HF2⁻ attack on a MoO2(OH)-OMoO2OH cluster representing MoO3 with Mo–O bond rupture in aqueous medium, 3 additional explicit waters, etchant concentration 1 mol/L, via initial coordination of the entering group to the metal; r²SCAN-D4/SMD//B3LYP-D4 (remark: this method missed its lab check; a lower path may exist; the metal has fewer neighbors than in many solids, so may react far more easily than its film; the metal may hold too few waters; ωB97M-V's barriers on metals are below measured ones; forms with a further bridge, which can be much lower, were left out); log10 of the Eyring rate per bond in s⁻¹ (25 °C, 1 mol/L of etchant): 7.7
the aqueous oxidation of the Si-Ge bond of SiH3-GeH3 (a cluster model of SiGe) by H2O2 with HCl, 3 further explicit waters, etchant at 1 mol/L, its parts already together, one-step oxidation; ωB97M-V/C-PCM//B3LYP-D4 (remark: this method missed its lab check; the change with temperature is unreliable; ωB97M-V's barriers for Ge and SiGe are far above those from measured etch rates); log10 of the Eyring rate per bond in s⁻¹ (80 °C, 1 mol/L of preassociated etchant): -8.2
neutral Si–N hydrolysis of Si(NH2)3-NH2 (Si3N4 cluster model) in water, model with 4 extra explicit waters, reacting associatively in pure water; LC-ωPBE-D3(BJ)/SMD//B3LYP-D4 (remark: this method missed its lab check; the change with temperature is unreliable; ωB97M-V's Si-N barriers are far below those from measured etch rates); log10 of the Eyring rate per bond in s⁻¹ (80 °C, in pure water): 0.5; log10 of the Eyring rate per bond in s⁻¹ (160 °C, in pure water): 1.1
aqueous cleavage of the B-N bond of B(OH)2-NHBH2 (a cluster model of boron nitride) by water, model with 3 extra explicit waters, reacting associatively in pure water; LC-ωPBE-D3(BJ)/SMD//B3LYP-D4 (remark: this method missed its lab check; the change with temperature is unreliable; a lower path may exist); log10 of the Eyring rate per bond in s⁻¹ (80 °C, in pure water): -2.2; log10 of the Eyring rate per bond in s⁻¹ (160 °C, in pure water): -0.9
GeH2(GeH3)-GeH3 + HO2⁻ reaction (aqueous Ge-Ge oxidation, cluster model of Ge), 6 additional explicit water molecules, 1 M etchant, single-step oxidation; r²SCAN-D4/SMD//B3LYP-D4 (remark: this method missed its lab check; the change with temperature is unreliable; ωB97M-V's barriers for Ge and SiGe are far above those from measured etch rates); log10 of the Eyring rate per bond in s⁻¹ (80 °C, 1 mol/L of etchant): -1.1
Si-O bond-breaking step in wet etching of Al silicate by aqueous OH⁻ (cluster model SiF3-OAl(OH)2(H2O)), 1 M etchant, 3 more waters treated explicitly, associative channel; LC-ωPBE-D3(BJ)/SMD//B3LYP-D4 (remark: this method missed its lab check; the change with temperature is unreliable; rough, as its top isn't a saddle; the metal has fewer neighbors than in many solids, so may react far more easily than its film; the metal may hold too few waters; forms with a further bridge, which can be much lower, were left out); log10 of the Eyring rate per bond in s⁻¹ (80 °C, 1 mol/L of etchant): 7.7
aqueous cleavage of the Si-Ge bond of Si(OH)2-Ge on an edge of a ten-atom cage cut from silicon and capped with H, as on a (100) face, with Si elsewhere (a cluster model of SiGe) by OH⁻, 1 M etchant, 3 more waters treated explicitly, associative channel; PBE0-D3(BJ)/SMD//B3LYP-D4 (remark: this method missed its lab check; the change with temperature is unreliable; ωB97M-V's barriers for Ge and SiGe are far above those from measured etch rates); log10 of the Eyring rate per bond in s⁻¹ (80 °C, 1 mol/L of etchant): 2.7
Si–N bond rupture upon HCl attack on the silicon nitride model compound Si(NH2)3-N(SiH3)2 in aqueous media, with 3 extra waters treated explicitly, 1 mol L⁻¹ preassembled etchant, direct pathway involving no adduct; r²SCAN-D4/SMD//B3LYP-D4 (remark: this method missed its lab check; the change with temperature is unreliable; another of the molecules may react from a side branch more easily; ωB97M-V's Si-N barriers are far below those from measured etch rates); log10 of the Eyring rate per bond in s⁻¹ (80 °C, 1 mol/L of preassociated etchant): -0.3